Simulation summary

| crystal | space group | system | method | remark | result |
|---|---|---|---|---|---|
| AgAu₉Mg₂ | P4/mmm | - | r2SCAN | - | a 4.094 Å; unit-cell parameter c 12.41 Å |
| (1 1 0)-oriented Ag₃Zr₂ surface | I4/mmm | 4.7 Å film | PBEsol | - | work function φ 4.07 eV |
| Sr2RuGa | R3m | - | r2SCAN | - | a 4.285 Å; unit-cell parameter c 24.87 Å; D_calc 4.359 g/cm^3; average nearest-neighbour interatomic distance 2.858 Å; average distance between Sr and its 6 nearest neighbours 3.243 Å |
| La2AsTe | R-3m | - | PET-OMAD-S (machine-learned potential) | without LO-TO splitting | maximum zone-center phonon frequency (no LO-TO splitting) 161 cm⁻¹ |
| La3AlO | Cmcm | - | r2SCAN | - | mean atomic volume 25.9 Å3/atom |
| FeMnSi₂ | P4/mmm | Si_Fe⁰, 32-atom cell | HSE06 | doubtful: a missing or small moment may come from starting with too little spin, or none | density of states within about 0.4 eV of the Fermi energy 0.216 states/eV per atom |
| (112̄0)-oriented Ga₃N₂P surface | P3m1 | 5.1 Å film | HSE12 | - | theoretical minimum direct energy gap 2.221 eV |
| InSe₂ | - | V_Se⁰ (next to 3 In) in a sheet, 24-atom cell, In-rich | HSE06 | doubtful: it includes the strain energy of another functional's geometry | ΔE_f 1.44 eV |
| CoPTe | Pmn2₁ | V_P⁰, 24-atom cell | HSE06 | - | density of states within about 0.4 eV of the Fermi energy 0.197 states/eV per atom |
| Cu2ZnGeTe3Se | Cm | - | r2SCAN | - | theoretical energy gap 0.00 eV |
| Hf₆IrSb₂ | P31m | V_Hf⁰ (14-fold site), 27-atom cell, from the pure elements | PBEsol | - | ΔE_f 2.82 eV |
| Ni₂Ti | P6₃/mmc | Co_Ni (site 1 of 2), 1 in 24 | SOGGA | - | substitution energy 0.16 eV |
| NbS₆V₂ | Cm | - | r2SCAN+D3(BJ) | doubtful: the reference from which the result counts may be unsound | ΔH_mix relative to NbS₂ (R3m) and VS₂ (R3m) -0.489 meV/atom |
| Ni5Al3 | Pbam | - | r2SCAN+rVV10 | - | ΔE_f -0.55 eV atom⁻¹ |
| AlB2-type scandium diboride | - | Sn_Sc, 1 in 8 | SCAN+rVV10 | - | density of states within about 0.4 eV of the Fermi energy 0.286 states/eV per atom |
| (101̄1)-oriented Co₅Ge₃ surface | P6₃/mcm | 3.7 Å film | LDA | - | density of states within about 0.2 eV of the Fermi energy 1.366 states/eV per atom; spin polarisation near the Fermi level -59.25 %; highest spin moment of any atom 1.578 Bohr magnetons |
| Ga₃Ni | P4₂/mnm | - | LDA | doubtful: it includes the strain energy of another functional's geometry | ΔE_f -0.23 eV atom⁻¹ |
| CrErO₄ | I4₁/a | - | r2SCAN | - | density of states within about 0.4 eV of the Fermi energy 0.253 states/eV per atom; spin polarisation near the Fermi level 98.83 %; highest spin moment of any atom 2.941 Bohr magnetons |
| Cs₂Sb₂Sn | C2/c | Si_Sb, 1 in 12 | PBEsol | - | substitution energy 1.50 eV |
| CuF₆NaTi | P312 | - | r2SCAN | doubtful: the cell and its end members may not have kept one structure | ΔH_mix relative to Na₂TiF₆ (P3̄1m) and Cu₂TiF₆ (P3̄1m) 3.039 meV/atom |
| (0 0 1)-oriented NbNi₄P₂ surface | P4₂/mnm | 5.3 Å film | MACE-MPA-0 (machine-learned potential) | - | surface formation energy 2.02 J/m2 |
| Ag₂S₂SeSn | Cmc2₁ | - | HISS+SOC | - | theoretical energy gap 1.57 eV |
| Ir2Co3Rh | Pmm2 | - | PBEsol | - | density of states within about 0.4 eV of the Fermi energy 1.370 states/eV per atom; spin polarisation near the Fermi level -12.65 %; highest spin moment of any atom 1.575 Bohr magnetons |
| Hf5Ru4Ni | P4/mmm | (101) surface, 12.5 Å film | HISS | - | theoretical energy gap 0.00 eV |